rev-vdW-DF2 run on reaction Ni(tmeda)Cl2* + Al(N(CH3)2)2* → Ni(tmeda)Cl* + Al(N(CH3)2)2Cl* on Al-terminated Ni2Al3(10-11), tmeda: tetramethylethylenediamine finished: dTS(Ni-Cl), breaking bond = 3.13 Å, Cl-Al bond length in the transition state (forming bond) = 3.88 Å, transition-state imaginary-mode wavenumber with immobile slab atoms, sign dropped = 40 cm^-1, change in forward activation energy on including zero-point energy = -0.04 eV